First-principles data

Calculations on AgInSn3 in C2/m with r2SCAN meta-GGA yield an a-axis lattice constant of 10.28 Å, a b lattice parameter of 8.758 Å, a cell parameter along the c axis of 6.387 Å, a volumetric mass density of 7.314 g cm⁻³, an average nearest-neighbor distance ⟨d_NN⟩ of 2.966 Å and a cell angle beta (conventional cell) of 114.0 °.
Calculations on a neutral Sn vacancy defect (VSn) in YAlSn2 in P4/mmm (32-atom supercell, referenced to the pure elements) with AM05 (remark: doubtful: it includes the strain energy of another functional's geometry) yield a formation enthalpy of 1.13 eV.
With r2SCAN meta-GGA, we obtain for La2Fe4AsPN2 in Amm2 a density of states within about 0.4 eV of the Fermi energy of 0.501 states/eV per atom, a near-E_F spin polarization of -33.70 %, an isotropic shear modulus μ (Hill approximation) of 74.23 GPa, a VRH Young's modulus of 182.2 GPa, a ν (Hill average) of 0.228 and a longitudinal wave speed c_L in a polycrystal of 5.512 km s⁻¹.
Calculations on Be3ZnO4 in I-42m with HSE06 hybrid DFT yield a computed VBM–CBM gap of 6.37 eV.
Calculations on the CrAsTe (100) surface in Pca2_1 (film thickness 9.4 Å) with DFT-LDA yield a magnetic moment per atom of 1.00 μB/atom.
Calculations on TiNb2Mo3 in Amm2 with PET-MAD-S 1.6 (machine-learned potential) (remark: without LO-TO splitting) yield an ω_max(Γ) of 248 cm⁻¹.
With HSE06 hybrid DFT, we obtain for MgLa2Zn3Al4 in P-4m2 a density of states within about 0.4 eV of the Fermi energy of 0.268 states/eV per atom.
With vdW-DF3-opt2, we obtain for a neutral Ag vacancy defect (VAg) (site 3 of 3) in Sr2Ag4ZnSn3 in P-4m2 (30-atom supercell) a density of states within about 0.4 eV of the Fermi energy of 0.473 states/eV per atom.